- rhombohedral gallium antimonide (R3̄m, rhombohedral): CHGNet 0.3.0 (machine-learned potential) atomic volume 30.2 Å3/atom
- SiGe (Cm): GFN1-xTB (tight binding) atomic volume 23.1 Å3/atom
- monoclinic Au₂AsPO₈ (C2, monoclinic), (001) plane strained biaxially by +0.5%: SevenNet-l3i5 (machine-learned potential) atomic volume 16.0 Å3/atom
- hexagonal ordered TiSi₀.₅Ge₀.₅ (P6̄m2, hexagonal): PBEsol atomic volume 16.9 Å3/atom